CdZnSe2 (space group R3m) was studied in r2SCAN+SOC, where its valence-band ΔSO equals 0.35 eV, its valence-band spin splitting equals 0.00 meV, its energy separation of the spin-split conduction bands equals 0.00 meV and its CB spin-splitting coefficient α equals 0.07 eV Å.